Simulation summary

- ordered Sc0.5Ga0.5N (R-3m), pressure: 5 GPa: PBEsol on HSE06 bands+SOC electron mobility at 300 K (mean over directions) 290.9 cm²/(V s), electron mobility at 300 K (in the basal plane) 282.8 cm²/(V s), electron mobility at 300 K (along c) 307.2 cm²/(V s), hole mobility at 300 K (mean over directions) 119.0 cm²/(V s), hole mobility at 300 K (in the basal plane) 51.67 cm²/(V s), hole mobility at 300 K (along c) 253.6 cm²/(V s)
- ordered Sc0.25Al0.75N (Amm2), -2.4% [010] uniaxial strain: PBEsol on HSE06 bands+SOC electron mobility at 300 K (mean over directions) 406.9 cm²/(V s), electron mobility at 300 K (along the stress) 435.2 cm²/(V s), electron mobility at 300 K (across the stress, on average) 392.8 cm²/(V s)
- zinc-blende ZnS (F-43m): PBEsol on HSE06 bands+SOC electron mobility at 300 K (mean over directions) 440.6 cm²/(V s), electron mobility at 300 K (along the stress) 440.6 cm²/(V s), electron mobility at 300 K (across the stress, on average) 440.6 cm²/(V s), hole mobility at 300 K (mean over directions) 44.21 cm²/(V s), hole mobility at 300 K (along the stress) 44.21 cm²/(V s), hole mobility at 300 K (across the stress, on average) 44.21 cm²/(V s); vs experiment: electron mobility = 0.014 m²/(V s) (zincblende, 293 K), hole mobility = 0.001 m²/(V s) (cubic, 298 K)
- Al2PBi (I-42d), -1.5% uniaxial strain along [001]: PBEsol on HSE06 bands+SOC (remark: doubtful) electron mobility at 300 K (mean over directions) 550.2 cm²/(V s), electron mobility at 300 K (along the stress) 182.9 cm²/(V s), electron mobility at 300 K (across the stress, on average) 733.8 cm²/(V s), hole mobility at 300 K (mean over directions) 457.6 cm²/(V s), hole mobility at 300 K (across the stress, on average) 309.8 cm²/(V s)
- scandium sesquiselenide (Sc2Se3) (Immm), +1% [010] uniaxial strain: PBEsol on HSE06 bands+SOC electron mobility at 300 K (mean over directions) 85.73 cm²/(V s), electron mobility at 300 K (along the stress) 35.29 cm²/(V s), electron mobility at 300 K (across the stress, on average) 111.0 cm²/(V s), hole mobility at 300 K (mean over directions) 150.6 cm²/(V s), hole mobility at 300 K (along the stress) 129.3 cm²/(V s), hole mobility at 300 K (across the stress, on average) 161.2 cm²/(V s)
- GaAl2P3 (P3m1), -1.6% uniaxial strain along [0001]: PBEsol on HSE06 bands+SOC electron mobility at 300 K (mean over directions) 441.8 cm²/(V s), electron mobility at 300 K (along the stress) 366.4 cm²/(V s), electron mobility at 300 K (across the stress, on average) 479.6 cm²/(V s), hole mobility at 300 K (mean over directions) 255.4 cm²/(V s)
- zinc-blende gallium mononitride, -3% [111] uniaxial strain: PBEsol on HSE06 bands+SOC electron mobility at 300 K (mean over directions) 1960 cm²/(V s), electron mobility at 300 K (along the stress) 1688 cm²/(V s), electron mobility at 300 K (across the stress, on average) 2097 cm²/(V s), hole mobility at 300 K (mean over directions) 198.9 cm²/(V s), hole mobility at 300 K (along the stress) 453.0 cm²/(V s), hole mobility at 300 K (across the stress, on average) 71.82 cm²/(V s); vs experiment: unstrained GaN (zincblende, F-43m): hole mobility = 350 cm²/(V s) (300 K); unstrained GaN (β, F-43m): electron mobility = 760 cm²/(V s) (300 K, Hall mobility, relatively pure samples)
- Ba2AuN (R-3m): PBEsol on HSE06 bands+SOC electron mobility at 300 K (mean over directions) 171.0 cm²/(V s), electron mobility at 300 K (in the basal plane) 184.3 cm²/(V s), electron mobility at 300 K (along c) 144.5 cm²/(V s), hole mobility at 300 K (mean over directions) 42.65 cm²/(V s), hole mobility at 300 K (in the basal plane) 39.71 cm²/(V s), hole mobility at 300 K (along c) 48.52 cm²/(V s)
- half-Heusler ScPdSb (F-43m), (001) biaxial strain, ε = +1%: PBEsol on HSE06 bands+SOC electron mobility at 300 K (mean over directions) 109.7 cm²/(V s), electron mobility at 300 K (in the strained plane, on average) 143.3 cm²/(V s), electron mobility at 300 K (normal to the strained plane) 42.51 cm²/(V s), hole mobility at 300 K (mean over directions) 702.9 cm²/(V s), hole mobility at 300 K (in the strained plane, on average) 727.0 cm²/(V s), hole mobility at 300 K (normal to the strained plane) 654.8 cm²/(V s)
- magnesium telluride (MgTe) (F-43m), (001) biaxial strain, ε = +1.6%: PBEsol on HSE06 bands+SOC electron mobility at 300 K (mean over directions) 429.4 cm²/(V s), electron mobility at 300 K (in the strained plane, on average) 430.6 cm²/(V s), electron mobility at 300 K (normal to the strained plane) 427.0 cm²/(V s), hole mobility at 300 K (mean over directions) 39.00 cm²/(V s), hole mobility at 300 K (in the strained plane, on average) 33.73 cm²/(V s), hole mobility at 300 K (normal to the strained plane) 49.56 cm²/(V s)
- YScIn2N4 (P4mm), -3% [001] uniaxial strain: PBEsol on HSE06 bands+SOC (remark: doubtful) electron mobility at 300 K (mean over directions) 100.3 cm²/(V s), electron mobility at 300 K (along the stress) 0.002 cm²/(V s), electron mobility at 300 K (across the stress, on average) 150.4 cm²/(V s), hole mobility at 300 K (along the stress) 81.75 cm²/(V s)
- LiTaIrIn (F-43m): PBEsol on HSE06 bands+SOC electron mobility at 300 K (mean over directions) 174.7 cm²/(V s), hole mobility at 300 K (mean over directions) 149.8 cm²/(V s)
- Mg3BN3 (P4/mmm), +1% biaxial strain in the (001) plane: PBEsol on HSE06 bands+SOC electron mobility at 300 K (mean over directions) 168.1 cm²/(V s), electron mobility at 300 K (in the strained plane, on average) 202.1 cm²/(V s), electron mobility at 300 K (normal to the strained plane) 100.1 cm²/(V s)
- ordered Mg0.5Zn0.5O (Pmn21), (001) biaxial strain, ε = -0.8%: PBEsol on HSE06 bands+SOC electron mobility at 300 K (mean over directions) 246.7 cm²/(V s), electron mobility at 300 K (in the strained plane, on average) 254.4 cm²/(V s), electron mobility at 300 K (normal to the strained plane) 231.2 cm²/(V s)
- AlBP2 (P3m1): PBEsol on HSE06 bands+SOC electron mobility at 300 K (mean over directions) 650.7 cm²/(V s), electron mobility at 300 K (in the basal plane) 591.0 cm²/(V s), electron mobility at 300 K (along c) 770.2 cm²/(V s), hole mobility at 300 K (mean over directions) 300.7 cm²/(V s), hole mobility at 300 K (in the basal plane) 361.1 cm²/(V s), hole mobility at 300 K (along c) 179.9 cm²/(V s)
- LiAuH2 (R-3m): PBEsol on HSE06 bands+SOC electron mobility at 300 K (mean over directions) 1454 cm²/(V s), electron mobility at 300 K (in the basal plane) 1985 cm²/(V s), electron mobility at 300 K (along c) 392.4 cm²/(V s), electron mobility at 300 K (along the stress) 392.4 cm²/(V s), electron mobility at 300 K (across the stress, on average) 1985 cm²/(V s), hole mobility at 300 K (along c) 133.9 cm²/(V s)